trigonal Si4GeC2Sn (P3m1, no. 156); GFN1-xTB (tight binding); K0 98 GPa
tetragonal Hg2TeS (P-4m2, no. 115); LDA; K0 54 GPa
orthorhombic MgCd2ZnS4 (Amm2, no. 38); MACE-MPA-0 (machine-learned potential); K0 50 GPa
orthorhombic Ga5P2As3 (Imm2, no. 44); PBEsol; K0 76 GPa
tetragonal YSc2InN4 (I4/mmm, no. 139); PET-OMAD-S (machine-learned potential); K0 183 GPa
orthorhombic PtNiGeSi (Pmc21, no. 26); MACE-MPA-0 (machine-learned potential); K0 144 GPa
cubic TaNb3C4 (Pm-3m, no. 221); PET-OMAD-S (machine-learned potential); K0 278 GPa
orthorhombic SnHfGeSiO8 (Pmmm, no. 47); r²SCAN; K0 243 GPa
cubic La4Al3FeO12 (Im-3m, no. 229); PET-OMat-S (machine-learned potential); K0 178 GPa
triclinic SrCa3Zn2W2O12 (P1, no. 1); PET-OMAD-S (machine-learned potential); K0 147 GPa
PtPdSi2 (Pmn21); MACE-MPA-0 (machine-learned potential); K0 165 GPa
Si3C2Ge (C2); PBEsol; K0 151 GPa
tetragonal Sc2AlRu (P4/mmm, no. 123); r²SCAN; K0 116 GPa
Hf3TaNb2N6 (P3m1); MACE-MPA-0 (machine-learned potential); K0 315 GPa
Zr2TiSi3O12 (P2); MACE-MPA-0 (machine-learned potential); K0 55 GPa
trigonal K2TiF6 (P-3m1, no. 164); PBE; K0 28 GPa
CsCl-type LiAg; PBE; K0 43 GPa
triclinic ScInGeSiO7 (P1, no. 1); PBEsol; K0 144 GPa
trigonal Bi5SbSe4Te5 (P3m1, no. 156); MACE-MPA-0+D3(BJ) (machine-learned potential); K0 37 GPa
monoclinic InGa3Al2P6 (C2, no. 5); MACE-MPA-0 (machine-learned potential); K0 83 GPa
monoclinic In2Ga2Al2Sb5As (Pm, no. 6); PET-OMat-S+D3(BJ) (machine-learned potential); K0 49 GPa
K2AgAs (Cmcm); PET-OMAD-S+D3(BJ) (machine-learned potential); K0 26 GPa
TiTaGe2Si2 (C2); PET-OMAD-S (machine-learned potential); K0 149 GPa
Al4P3As (Cm); PBEsol; K0 83 GPa
cubic SnCa3Hf4O12 (Im-3, no. 204); SevenNet-l3i5 (machine-learned potential); K0 167 GPa
orthorhombic SrMgC2O6 (Pmc21, no. 26); SevenNet-l3i5 (machine-learned potential); K0 62 GPa
monoclinic Ti2GeO6 (C2, no. 5); SevenNet-l3i5 (machine-learned potential); K0 15 GPa
Rb8SeS3 (Pm-3m); PET-MAD-S 1.6+D3(BJ) (machine-learned potential); K0 18 GPa
tetragonal ZrAs2S6 (P42/m, no. 84); PET-OMAD-S (machine-learned potential); K0 15 GPa
hexagonal MgFeB4 (P6/mmm, no. 191); SevenNet-l3i5 (machine-learned potential); K0 237 GPa
cubic Lu3ScAu4Sn4 (P-43m, no. 215); PBE; K0 86 GPa
orthorhombic HfTiGe2Si2 (F222, no. 22); MACE-MPA-0 (machine-learned potential); K0 145 GPa